First-principles data

Pb(111)–rutile-type TiO2(110) interface by r²SCAN+rVV10 (remark: this method failed a lab check: a work of adhesion's change between two substrates) → work of separation 0.54 J m-2, Wad (capped at 2γ_metal) 0.54 J m-2, wetting angle θ 81 °